Calculated properties

We ran DFT (r2SCAN) on LaIrC (P213, No. 198) and found that its formation energy is -0.32 eV/atom.

When Zn2Se4O9 (P-1) (gap: G0W0) is calculated with the Bethe-Salpeter equation (on r2SCAN's bands), the binding energy of the lowest singlet exciton by the Bethe-Salpeter equation is 0.517 eV, the height of the first bright exciton above the lowest singlet is 33 meV, the separation of the lowest singlet from the first that isn't dark is 33 meV, the total oscillator strength of the first bright exciton is 1.98 per nm³, the best-polarised oscillator strength of the first bright exciton is 6.0 per nm³ and the height of the lowest singlet exciton above the lowest triplet is 1183.0 meV.